crystal & space group & system & theory & theoretical band gap [eV] \\
\hline
RbLiTa2O6 & #225 & cell parameters taken from CsLiTa2O6 & HSE06@PBE & 3.9 \\
vacancy-ordered double perovskite rubidium hexabromostannate & - & (001) in-plane biaxial strain of -0.75% & DFT (r2SCAN) & 1.6 \\